Task: estimate the PBE+D3(BJ) result for alpha-quartz silicon(IV) oxide (biaxially strained by -1.5% in the (0001) plane, cell otherwise fixed) (remark: doubtful).
Answer: harmonic mean of the directional hole effective masses 3.330 m_0

Task: estimate the GGA-PBEsol result for cubic trilithium bismuthide (+1.2% biaxial strain parallel to (001)).
Answer: harmonic mean of the directional hole effective masses 0.172 m_0, strain energy 0.435 meV atom⁻¹ and average of the two in-plane principal stresses (tension taken as positive) 0.445 GPa

Q: What does LDA give for Sr3ZrHfTiO9 (space group Amm2, #38) (under 5 GPa pressure)?
A: The harmonic mean of the directional hole effective masses is 1.324 m_0.

Task: estimate the GGA-PBE result for LaPb2TaO6 (space group C2/m, #12) (-2.4% biaxial strain parallel to (001)) (remark: doubtful).
Answer: harmonic mean of the directional hole effective masses 0.897 m_0

Q: What does LDA give for ordered GeS0.25Se1.75 (space group C2, #5)?
A: The harmonic mean of the directional hole effective masses is 0.361 m_0.

Task: estimate the GGA-PBE result for InGaScAlO6 (space group R3, #146) (uniaxial strain ε = +3% along [0001]) (remark: doubtful).
Answer: harmonic mean of the directional hole effective masses 1.834 m_0

Task: estimate the GGA-PBE result for SnGeSiN4 (space group Pm, #6) (-2% biaxial strain parallel to (001)) (remark: doubtful).
Answer: harmonic mean of the directional hole effective masses 1.620 m_0 and strain energy 9.862 meV atom⁻¹

Q: What does GGA-PBE give for ZnSnO3 (zinc tin trioxide) (space group R3c, #161) (remark: doubtful)?
A: The harmonic mean of the directional hole effective masses is 2.390 m_0.

Q: What does LDA give for ordered Mg0.25Zn0.75O (space group Pm, #6)?
A: The harmonic mean of the directional hole effective masses is 0.607 m_0.

Task: estimate the GGA-PBE result for SrPbTi2O6 (space group Fm-3m, #225) (uniaxial strain ε = +1.5% along [111]) (remark: doubtful).
Answer: harmonic mean of the directional hole effective masses 1.429 m_0

Task: estimate the PBEsol+D3 result for CdZnS2 (space group P3m1).
Answer: harmonic mean of the directional hole effective masses 0.419 m_0

Task: estimate the r²SCAN result for Cd3SSeTe (space group P3m1, #156).
Answer: harmonic mean of the directional hole effective masses 0.241 m_0

Task: estimate the r²SCAN result for ordered Sn0.5Si0.5O2 (space group P2, #3) (uniaxial strain ε = -1.5% along [100]).
Answer: harmonic mean of the directional hole effective masses 5.536 m_0

Q: What does GGA-PBEsol give for Mg3ZnS2Se2 (space group P3m1, #156)?
A: The harmonic mean of the directional hole effective masses is 0.572 m_0.

Q: What does GGA-PBE give for YAl5N6 (space group P3m1, #156) (+3% biaxial strain parallel to (11-20))?
A: The harmonic mean of the directional hole effective masses is 1.045 m_0, the strain energy is 22.30 meV atom⁻¹ and the average of the two in-plane principal stresses (tension taken as positive) is 10.00 GPa.

Task: estimate the r²SCAN result for Pb2SnTiO6 (space group P4mm).
Answer: harmonic mean of the directional hole effective masses 0.657 m_0

Q: What does GGA-PBE give for Cs2Au2I3Cl3 (space group Fmm2, #42) (uniaxial strain ε = -1.2% along [001])?
A: The harmonic mean of the directional hole effective masses is 0.301 m_0 and the uniaxial normal stress (compression negative) is -0.188 GPa.

Task: estimate the GGA-PBE result for TaO2H (space group P4/mmm) (on the lattice of TaO2F) (remark: doubtful).
Answer: harmonic mean of the directional hole effective masses 1.827 m_0

Q: What does GGA-PBE give for a sheet of PbSe (+2.4% biaxial strain in its plane)?
A: The harmonic mean of the directional hole effective masses is 0.159 m_0, the strain energy is 11.19 meV atom⁻¹ and the average in-plane stress (tensile positive) is 1.481 N/m.

Task: estimate the rev-vdW-DF2 result for MgPb3O4 (space group I4mm, #107) (+0.75% biaxial strain parallel to (001)) (remark: doubtful).
Answer: harmonic mean of the directional hole effective masses 3.784 m_0

Q: What does MS2 give for PbZrO3 (lead(II) zirconate) (space group Pm-3m, #221) (cell parameters taken from PbTiO3)?
A: The harmonic mean of the directional hole effective masses is 0.364 m_0.

Task: estimate the WC result for tetragonal BiOCl (space group P4/nmm).
Answer: harmonic mean of the directional hole effective masses 1.119 m_0

Q: What does PBE+D3 give for ordered Ga0.5Al0.5P (space group P3m1, #156) (uniaxial strain ε = -1.5% along [11-20])?
A: The harmonic mean of the directional hole effective masses is 0.316 m_0, the strain energy is 1.917 meV atom⁻¹ and the uniaxial normal stress (compression negative) is -1.979 GPa.

Q: What does GGA-PBEsol give for ordered Cd0.25Zn0.75Se (space group P-43m, #215)?
A: The harmonic mean of the directional hole effective masses is 0.204 m_0, the arithmetic mean of the Voigt and Reuss shear moduli is 23.75 GPa, the VRH-averaged elastic modulus E is 63.05 GPa, the elastic constant C11 is 80.41 GPa and the elastic constant C12 is 51.18 GPa.

Task: estimate the TASK result for WMoSSe3 (space group P3m1, #156).
Answer: harmonic mean of the directional hole effective masses 0.801 m_0

Task: estimate the GGA-PBE result for Sc5In2N7 (space group C2/m, #12).
Answer: harmonic mean of the directional hole effective masses 0.531 m_0

Q: What does mBJ give for Al2O3 (aluminum(III) oxide) (space group R-3, #148)?
A: The harmonic mean of the directional hole effective masses is 2.474 m_0.

Q: What does r²SCAN give for Cs2LiInCl6 (space group R-3m, #166)?
A: The harmonic mean of the directional hole effective masses is 1.718 m_0.

Task: estimate the vdW-DF result for Ba2CaWO6 (space group I4/m) (-4.5% biaxial strain in the (110) plane, other dimensions held) (remark: doubtful).
Answer: harmonic mean of the directional hole effective masses 2.086 m_0

Task: estimate the GGA-PBEsol result for ordered Ge1.5Si1.5N4 (space group R3, #146) (uniaxial strain ε = -1.5% along [0001]).
Answer: harmonic mean of the directional hole effective masses 1.351 m_0, strain energy 3.262 meV atom⁻¹ and uniaxial normal stress (compression negative) -6.532 GPa

Task: estimate the GGA-PBE result for In3Al2As4Sb (space group Cm, #8).
Answer: harmonic mean of the directional hole effective masses 0.077 m_0

Task: estimate the PBEsol+U result for Sr2HfTiO6 (space group P4/mmm, #123) (remark: doubtful).
Answer: harmonic mean of the directional hole effective masses 1.323 m_0